First-principles data

When In4BP2Sb3 (R3m, rhombohedral) is calculated with PET-OMAD-S (machine-learned potential), the shear modulus (Hill average) is 21.51 GPa, the Young's modulus (Hill average) is 57.01 GPa, the elastic constant C11 is 80.41 GPa, the elastic constant C12 is 38.96 GPa, the elastic constant C13 is 34.95 GPa and the elastic constant C33 is 115.7 GPa.
When Mg5S4Se (I4/mmm) is calculated with GGA-PBEsol, the shear modulus (Hill average) is 52.43 GPa, the Young's modulus (Hill average) is 127.7 GPa, the elastic constant C11 is 145.2 GPa, the elastic constant C12 is 41.66 GPa and the elastic constant C13 is 39.61 GPa.
When SrCaNBr (P63mc, hexagonal) is calculated with PET-MAD-S 1.6 (machine-learned potential), the shear modulus (Hill average) is 35.30 GPa, the Young's modulus (Hill average) is 86.44 GPa, the elastic constant C11 is 105.4 GPa, the elastic constant C12 is 32.70 GPa, the elastic constant C13 is 23.09 GPa and the elastic constant C33 is 102.5 GPa.
When BaCaCdSb2 (Cmc21, orthorhombic) is calculated with GGA-PBEsol, the shear modulus (Hill average) is 23.87 GPa, the Young's modulus (Hill average) is 59.24 GPa, the Poisson's ratio (Hill average) is 0.241, the longitudinal speed of sound in a polycrystal is 3.552 km/s and the transverse speed of sound in a polycrystal is 2.075 km/s.
We ran GGA-PBEsol on Ba2LuPO6 (Fm-3m, cubic) and found that its shear modulus (Hill average) is 102.7 GPa, its Young's modulus (Hill average) is 256.4 GPa, its Poisson's ratio (Hill average) is 0.249, its longitudinal speed of sound in a polycrystal is 6.310 km/s and its transverse speed of sound in a polycrystal is 3.650 km/s.
We ran PET-MAD-S 1.6+D3(BJ) (machine-learned potential) on In3P2As (P63mc, hexagonal) and found that its shear modulus (Hill average) is 28.12 GPa, its Young's modulus (Hill average) is 73.61 GPa, its elastic constant C11 is 104.1 GPa, its elastic constant C12 is 49.72 GPa, its elastic constant C13 is 36.03 GPa and its elastic constant C33 is 126.2 GPa.
We ran MACE-MPA-0 (machine-learned potential) on Ti2GeO (R3m, rhombohedral) (remark: doubtful: it relaxed to a cell whose proportions differ from the given one's by over 8%) and found that its shear modulus (Hill average) is 53.15 GPa, its Young's modulus (Hill average) is 146.9 GPa, its elastic constant C11 is 285.9 GPa, its elastic constant C12 is 168.1 GPa, its elastic constant C13 is 158.3 GPa and its elastic constant C33 is 332.1 GPa.
When Ba2Au4ZnGaIn2 (C222) is calculated with PET-MAD-S 1.6 (machine-learned potential), the shear modulus (Hill average) is 16.89 GPa, the Young's modulus (Hill average) is 46.45 GPa, the highest zone-centre vibration of the computed cell is 153.6 cm⁻¹, the energy of mixing from BaAu2ZnIn and BaAu2GaIn in the I-4m2 structure is 3.511 meV/atom, the Poisson's ratio (Hill average) is 0.375 and the longitudinal speed of sound in a polycrystal is 2.968 km/s.
When CdHg5Te6 (P31m, trigonal) is calculated with Stillinger-Weber (force field), the shear modulus (Hill average) is 15.28 GPa, the Young's modulus (Hill average) is 40.91 GPa, the highest zone-centre vibration of the computed cell is 186.7 cm⁻¹, the energy of mixing from CdTe and HgTe in the P63mc structure is 0.007 meV/atom, the Poisson's ratio (Hill average) is 0.339 and the longitudinal speed of sound in a polycrystal is 2.852 km/s.
When BeZnGe2N4 (I-4, tetragonal) is calculated with PET-OMat-S (machine-learned potential), the shear modulus (Hill average) is 114.6 GPa, the Young's modulus (Hill average) is 281.5 GPa, the elastic constant C11 is 270.6 GPa, the elastic constant C12 is 116.5 GPa, the elastic constant C13 is 126.2 GPa and the elastic constant C33 is 276.6 GPa.
When Cd5SSe4 (I4/mmm, tetragonal) is calculated with MACE-MPA-0 (machine-learned potential), the shear modulus (Hill average) is 26.89 GPa, the Young's modulus (Hill average) is 69.93 GPa, the elastic constant C11 is 94.30 GPa, the elastic constant C12 is 44.44 GPa, the elastic constant C13 is 37.92 GPa and the elastic constant C33 is 96.55 GPa.
We ran PET-OMat-S (machine-learned potential) on Cd4SbAsBr2 (I-4, tetragonal) and found that its shear modulus (Hill average) is 7.29 GPa, its Young's modulus (Hill average) is 19.90 GPa, its elastic constant C11 is 28.62 GPa, its elastic constant C12 is 20.96 GPa, its elastic constant C13 is 20.95 GPa and its elastic constant C33 is 38.57 GPa.